Calculated properties

According to r2SCAN+rVV10, a free-standing Hf0.5Zr0.5O2 slab (parent phase: non-polar orthorhombic Pbcn, orientation: (001), cation layers: 4) (hkl relative to a 5.0 Å × 5.7 Å × 5.2 Å cell, alternating Hf and Zr cation planes, unpassivated) (remark: not checked against measurements) has an avg. cation Bader charge, cation layer no. 1 from surface, avg. of both faces of 2.60 e and an avg. cation Bader charge, cation layer no. 2 from surface, avg. of both faces of 2.67 e.

At the r2SCAN+rVV10 level, an isolated slab with 4 metal-atom layers built from bulk ferroelectric Pca21 HfO2 in the (100) orientation (unpassivated film, lattice optimized in the film plane, pre-relaxation areas, c is the polar axis) (remark: not checked against measurements; the film left that phase as it relaxed, and what it became depends on the search) shows an avg. cation Bader charge, cation layer no. 1 from surface, avg. of both faces of 2.60 e and an avg. cation Bader charge, cation layer no. 2 from surface, avg. of both faces of 2.64 e.

At the r2SCAN+rVV10 level, an isolated slab with 2 metal-atom layers built from bulk antipolar Pbca ZrO2 in the (211) orientation (indexing cell: 10.1 × 5.3 × 5.1 Å, adsorbates: none) (remark: not checked against measurements; it may have no barrier to the lower form; only metastable) shows an avg. cation Bader charge, cation layer no. 1 from surface, avg. of both faces of 2.65 e.